First-principles data

| crystal | symmetry | system | theory | heat-carrier mean free path (median) [nm] | thermal-conductivity-weighted median phonon group velocity [km s⁻¹] | κ-weighted median phonon relaxation time [ps] |
|---|---|---|---|---|---|---|
| ZnBeSe$_2$ | Pmn2$_1$, orthorhombic | 600 K | r2SCAN meta-GGA | 54 | 2.4 | 21 |
| tetragonal YOCl | P4/nmm, tetragonal | 300 K | r2SCAN meta-GGA | 6.6 | 3.2 | 2.3 |
| kagome-staircase Ni$_3$V$_2$O$_8$ | - | 600 K | r2SCAN+U | 31 | 3.6 | 8.8 |
| Rb2Gd4Cu4S9 | C2/m | at 300 K | r2SCAN meta-GGA | 23 | 2.3 | 10 |